Simulation summary

Q: What does r2SCAN give for tetragonal BaAgIn₂Sn (No. 107)?
A: The CIELAB lightness is 81, the colour parameter a* is 4, the CIELAB yellow-blue coordinate b* is -4 and the C*_ab is 6.

Q: What does r2SCAN give for SrMgAu (Pnma)?
A: The Au 5d PDOS per atom integrated over occupied states is 9.8 and the DOS-weighted average of E − E_F over occupied Au 5d states is -4.81 eV.

Q: What does r2SCAN give for tetragonal ScNb₄Ru₅ (No. 123)?
A: The CIELAB lightness is 79, the colour parameter a* is -1, the CIELAB yellow-blue coordinate b* is -5 and the C*_ab is 5.

Q: What does r2SCAN give for orthorhombic CaTi₂O₂(PO₄)₂ (No. 43)?
A: The average partial charge on calcium by Bader partitioning is 1.70 e, the average partial charge on titanium by Bader partitioning is 2.36 e, the average partial charge on phosphorus by Bader partitioning is 3.89 e and the average partial charge on oxygen by Bader partitioning is -1.42 e.